First-principles data

crystal; space group; system; functional; remark; result
BiMg3Sb; P21/m; calculated at 300 K; r²SCAN+rVV10; -; "κL along a 1.6 W/m-K; κL along b 3.4 W/m-K; κ_lat (c axis) 2.0 W/m-K"
RuYCaSrO6; Pc; calculated at 300 K; r2SCAN meta-GGA; -; "κL along a 2.7 W/m-K; κL along b 2.8 W/m-K; κ_lat (c axis) 2.6 W/m-K"
Al2ZnTeSe3; P1; calculated at 600 K; r²SCAN+rVV10; -; "κL along a 3.7 W/m-K; κL along b 3.7 W/m-K; κ_lat (c axis) 4.4 W/m-K"
Co4ZnO8; C2/m; calculated at 600 K; r²SCAN+U; -; "κL along a 6.7 W/m-K; κL along b 7.3 W/m-K; κ_lat (c axis) 3.0 W/m-K"
MgPtO3; R3c; at 300 K; r2SCAN meta-GGA; -; "phonon thermal conductivity 40 W/m-K; isotopically pure κph 41 W/m-K; lattice contribution to the thermal conductivity with 100 nm grains 17 W/m-K; lattice thermal diffusivity αL 14 mm²/s; constant-volume heat capacity 2.85 MJ/(m³ K); specific-heat-weighted anharmonic phonon linewidth in percent of frequency 0.58"
Al2GaSb3; Cc; calculated at 600 K; r²SCAN+rVV10; -; "phonon thermal conductivity 17 W/m-K; isotopically pure κph 17 W/m-K; lattice contribution to the thermal conductivity with 100 nm grains 5.3 W/m-K; lattice thermal diffusivity αL 12 mm²/s; constant-volume heat capacity 1.40 MJ/(m³ K); specific-heat-weighted anharmonic phonon linewidth in percent of frequency 1.1"
Mn3Sr2Sb2O2; I4/mmm; calculated at 300 K; r2SCAN meta-GGA; "metallic, and in good metals electrons carry most of the heat; the lattice part leaves out scattering by electrons, so may be too high"; "κL along a 3.7 W/m-K; κL along b 3.7 W/m-K; κ_lat (c axis) 1.9 W/m-K"
PrMnGeO5; P-1; at 600 K; r²SCAN+U; -; "phonon thermal conductivity 2.7 W/m-K; isotopically pure κph 2.7 W/m-K; lattice contribution to the thermal conductivity with 100 nm grains 2.2 W/m-K; lattice thermal diffusivity αL 0.89 mm²/s; constant-volume heat capacity 3.04 MJ/(m³ K); specific-heat-weighted anharmonic phonon linewidth in percent of frequency 4.2"
BaBi2Ga2O7; C2; at 600 K; r2SCAN meta-GGA; -; "κL along a 0.99 W/m-K; κL along b 0.88 W/m-K; κ_lat (c axis) 0.77 W/m-K"
CuYb2Ge4O12; P-1; calculated at 300 K; r2SCAN meta-GGA; -; "phonon thermal conductivity 4.2 W/m-K; isotopically pure κph 4.2 W/m-K; lattice contribution to the thermal conductivity with 100 nm grains 3.0 W/m-K; lattice thermal diffusivity αL 1.8 mm²/s; constant-volume heat capacity 2.37 MJ/(m³ K); specific-heat-weighted anharmonic phonon linewidth in percent of frequency 1.9"
ScSbS3; P21/m; calculated at 600 K; r²SCAN+rVV10; -; "κL along a 2.8 W/m-K; κL along b 4.3 W/m-K; κ_lat (c axis) 0.73 W/m-K"
Zr2USr3N6; C2/m; calculated at 300 K; r2SCAN meta-GGA; "metallic, and in good metals electrons carry most of the heat; the lattice part leaves out scattering by electrons, so may be too high"; "κL along a 7.2 W/m-K; κL along b 6.8 W/m-K; κ_lat (c axis) 7.2 W/m-K"